CaSO4 in I41/a, Sr substituting for Ca, 1 in 8 | HSE | calculated widest gap near the Fermi level: 8.187 eV | calculated gap between filled and empty levels: 8.187 eV